Ba6Zn7F26 [C2/m] by HSE06 hybrid DFT => calculated minimum direct energy gap 7.16 eV
tetragonal BaO<sub>2</sub> [I4/mmm, No. 139] by HSE06 hybrid DFT => calculated minimum direct energy gap 3.84 eV, calculated band gap in the presence of spin-orbit coupling 3.83 eV